compound, space group, case, theory, calculated Kane energy at the minimum direct band gap [eV]
Sr2Cu2ZrSe5, C2/m, "gap: HSE06, wavelength: 589, thickness: 500", r2SCAN, 0.05
cubic SrTiO3, Pm-3m, "gap: HSE06, wavelength: 589, thickness: 500", r2SCAN, 1.00